First-principles data

| crystal | symmetry | system | theory | remark | result |
|---|---|---|---|---|---|
| Ag4S3O3 | P1 | (100) in-plane biaxial strain of -2% | GW (G₀W₀@HSE06) | doubtful | calculated min. direct gap 1.136 eV |
| Hf2ZnN | R-3m | (0001) in-plane biaxial strain of +2.4% | r2SCAN meta-GGA | - | density of states within about 0.2 eV of the Fermi energy 0.339 states/eV per atom; Fermi velocity averaged over the Fermi surface 5.076 10⁵ m/s; strain energy 15.94 meV per atom; average in-plane stress (tensile positive) 6.922 GPa |
| PbHgS2 | P3m1 | - | HSE12 | - | electron band mass 0.21 m_e |
| RaCd2P2 | P-3m1 | - | PET-MAD-S 1.6 (machine-learned potential) | - | E_form -0.6 eV per atom |
| LuInSi2O7 | C2 | - | HSE06 hybrid DFT | - | calculated VBM–CBM gap 5.4 eV |
| LiLuNiSn | F-43m | (001) in-plane biaxial strain of -1% | DFT (PBEsol) | without LO-TO splitting | ω_max(Γ) 394 cm^-1 |
| Ca3STe2 | P-3m1 | - | r2SCAN meta-GGA | - | atomic volume 29 Å3/atom |
| Ti4Si3Ge | Cm | - | DFT-LDA | - | atomic volume 14 Å3/atom |
| LaPt2Si | R-3m | - | BLYP+SOC | doubtful: it includes the strain energy of another functional's geometry | E_form -0.9 eV per atom |
| B20 manganese monosilicide | - | (001) in-plane biaxial strain of +2.25% | HSE06 hybrid DFT | doubtful | wavenumber of the lowest-lying optical phonon at the Brillouin zone centre (negative if imaginary) 125.7 cm^-1 |
| Ge5SSe2Te2 | R3m | under biaxial strain of +2% in the (0001) plane, other dimensions fixed | TPSS | - | calculated min. direct gap 0.764 eV |
| PdP2 | C2/c | - | DFT (PBEsol) | - | G_VRH 62.31 GPa; Hill Young's modulus EH 160.0 GPa; Poisson's ratio (Hill) 0.284; polycrystalline P-wave velocity 6.027 km s⁻¹; polycrystalline shear wave velocity 3.311 km s⁻¹ |
| VNi2Si2 | I4/mmm | - | DFT (PBEsol) | - | atomic volume 12 Å3/atom |
| V2CN | P-6m2 | - | DFT (PBEsol) | - | wavenumber of the lowest-lying optical phonon at the Brillouin zone centre (negative if imaginary) 300.9 cm^-1 |
| Pd2NiGe4 | R-3m | - | MACE-MPA-0 (machine-learned potential) | without LO-TO splitting | ω_max(Γ) 232 cm^-1 |
| chalcopyrite silver aluminum selenide | I-42d | [001] axis strained by +2%, remaining dimensions unchanged | r2SCAN meta-GGA | - | strain energy 2.096 meV per atom; longitudinal stress in uniaxial tension (+) or compression (−) 1.354 GPa |
| TiAl2Si2 | P-3m1 | lattice parameters set to ScAl2Si2 values | HSE06 hybrid DFT | - | calculated VBM–CBM gap 0.0 eV |
| RbLiCdO2 | C2/m | +2% biaxial strain in the (001) plane | r2SCAN meta-GGA | without LO-TO splitting | ω_max(Γ) 492 cm^-1 |
| Ti3WAl4 | C2/m | - | DFT (PBEsol) | - | atomic volume 15 Å3/atom |
| LiIrS2 | P63/mmc | - | DFT (PBEsol) | - | wavenumber of the lowest-lying optical phonon at the Brillouin zone centre (negative if imaginary) -56.58 cm^-1 |
| Sc10CuAu | I4/mmm | - | r2SCAN meta-GGA | doubtful: two programs disagree under PBEsol | density of states within about 0.4 eV of the Fermi energy 0.993 states/eV per atom; maximum local spin moment 0.867 μB |
| Sn3Ge3Pb2 | R3m | - | DFT-LDA | - | atomic volume 30 Å3/atom |
| ScNiZn4 | P-6m2 | - | MACE-MPA-0 (machine-learned potential) | - | bulk modulus B 103 GPa |
| La2W4Pb2SiGeC2 | I4mm | - | MACE-MPA-0 (machine-learned potential) | - | elastic stiffness constant C44 56.14 GPa; highest Γ-point phonon frequency of the simulation cell 696.9 cm^-1; energy relative to the composition-weighted average of La2W4SiGe3C2 and La2W4Pb3SiC2 in their I4mm forms -29.77 meV per atom; Poisson's ratio (Hill) 0.308; polycrystalline P-wave velocity 4.583 km s⁻¹; polycrystalline shear wave velocity 2.415 km s⁻¹ |